First-principles data

| Formula | System | Functional | Remark | Result |
|---|---|---|---|---|
| substrate-free HfO2 film 12 cation layers thick, cut parallel to the (100) plane of the monoclinic P21/c crystal | unpassivated | r2SCAN+rVV10 | this method missed its lab check | (d_1,2 − d_bulk)/d_bulk for cation planes numbered from the surface (mean over both sides of the slab) -2.2 %; (d_2,3 − d_bulk)/d_bulk for cation planes numbered from the surface (mean over both sides of the slab) 0.2 %; (d_3,4 − d_bulk)/d_bulk for cation planes numbered from the surface (mean over both sides of the slab) -0.1 %; (d_4,5 − d_bulk)/d_bulk for cation planes numbered from the surface (mean over both sides of the slab) 0.0 %; (d_5,6 − d_bulk)/d_bulk for cation planes numbered from the surface (mean over both sides of the slab) 0.0 %; (d_6,7 − d_bulk)/d_bulk for cation planes numbered from the surface (mean over both sides of the slab) 0.0 % |
| unsupported 6-cation-layer Hf0.5Zr0.5O2 (010) slab cleaved from the antipolar Pbca phase | indexed using lattice parameters 10.0, 5.2 and 5.1 Å, alternating planes of hafnium and zirconium, uptake of 2 H2O per 51 Å² cell on each face | r2SCAN+rVV10 | not checked against measurements; sensitive to the arrangement of H | percent change in the distance between cation planes 1 and 2 with respect to the bulk (counting from the side with the higher vacuum level) -2.0 %; percent change in the distance between cation planes 2 and 3 with respect to the bulk (counting from the side with the higher vacuum level) 0.5 %; percent change in the distance between cation planes 3 and 4 with respect to the bulk (counting from the side with the higher vacuum level) -0.2 %; percent change in the distance between cation planes 4 and 5 with respect to the bulk (counting from the side with the higher vacuum level) 0.4 %; percent change in the distance between cation planes 5 and 6 with respect to the bulk (counting from the side with the higher vacuum level) -1.5 % |
| isolated slab with 2 metal-atom layers built from bulk P42/nmc ZrO2 in the (001) orientation | Miller indices based on a 3.6 × 3.6 × 5.2 Å unit cell, relaxed in-plane lattice constants, areas taken before relaxation, unpassivated | r2SCAN+rVV10 | this method missed its lab check | (d_1,2 − d_bulk)/d_bulk for cation planes numbered from the surface (mean over both sides of the slab) -7.2 % |